Within DFT-PBEsol, InK2O2Se2Tl (No. 25) (superlattice period 1 + 1) is found to have a mean nearest-neighbour (NN) distance of thallium for a coordination number of 2 of 2.210 angstrom.